molybdenum triiodide (MoI3) in P63/mcm, hexagonal | r2SCAN+U+rVV10 | phonon cutoff frequency 212 cm-1 | mean phonon frequency 105 cm-1 | equivalent Debye temperature for the first phonon frequency moment 202 K | largest phonon band gap 23 cm-1 | zero-point energy 19.6 meV/atom | gravimetric heat capacity at constant volume (298 K) 0.204 J g⁻¹ K⁻¹